Simulation summary

Calculations on In2SSe2 (Cm) with DFT (r2SCAN) yield an average volume per atom of 29.0 A^3/atom.
With hybrid DFT (HSE06), we obtain for Ba<sub>4</sub>P<sub>2</sub>O (Cmce) an average volume per atom of 31.7 A^3/atom.
With DFT (LDA), we obtain for CuSn3O4 (Pmm2) an average volume per atom of 16.4 A^3/atom.
Calculations on Cd2Hg2SeS2Te (Pm) (+1% uniaxial strain along [010]) with Hartree-Fock yield an average volume per atom of 31.2 A^3/atom.
With PBEsol+D3(BJ), we obtain for zincblende magnesium selenide (-1.2% biaxial strain in the (111) plane) an average volume per atom of 25.0 A^3/atom.
With DFT (PBEsol), we obtain for MgZn2Ga3 (Cmmm) an average volume per atom of 16.5 A^3/atom.
Calculations on TiNbGe<sub>2</sub>Si<sub>2</sub> (F222) with BEEF-vdW yield an average volume per atom of 15.3 A^3/atom.
With DFT (PBEsol), we obtain for MnIrCoGe (F-43m) (at 12 GPa) an average volume per atom of 12.1 A^3/atom.
Calculations on Mg<sub>2</sub>ZnO<sub>3</sub> (I4/mmm) (at 16 GPa) with PET-MAD-S 1.6 (machine-learned potential) yield an average volume per atom of 8.7 A^3/atom.
With HSE12, we obtain for HgZn3STe3 (P3m1) an average volume per atom of 28.0 A^3/atom.
With DFT (LDA), we obtain for Cd5OSe4 (I-4m2) an average volume per atom of 24.6 A^3/atom.
With DFT (r2SCAN), we obtain for ScMnNi<sub>4</sub> (F-43m) an average volume per atom of 12.7 A^3/atom.
With DFT (PBEsol), we obtain for Sr<sub>2</sub>RuN<sub>2</sub> (I4/mmm) an average volume per atom of 18.6 A^3/atom.
Calculations on RhPtNi<sub>2</sub>Cu<sub>4</sub> (Fmm2) with DFT (r2SCAN) yield an average volume per atom of 12.2 A^3/atom.
With DFT (PBEsol), we obtain for NbSi<sub>5</sub>C<sub>4</sub>Ge<sub>2</sub> (P3m1) an average volume per atom of 13.4 A^3/atom.
With hybrid DFT (HSE06), we obtain for ZrAuIn2 (P4/mmm) an average volume per atom of 20.6 A^3/atom.